Computed values

According to DFT-r2SCAN, Fe6RhPd12 (R-3) has a number of 3d electrons per iron atom in filled states of 6.5, a band center ε_3d − EF of occupied Fe states of -3.53 eV, a number of 4d electrons per rhodium atom in filled states of 8.3, a band center ε_4d − EF of occupied Rh states of -2.30 eV, a number of 4d electrons per palladium atom in filled states of 9.3 and a band center ε_4d − EF of occupied Pd states of -3.19 eV.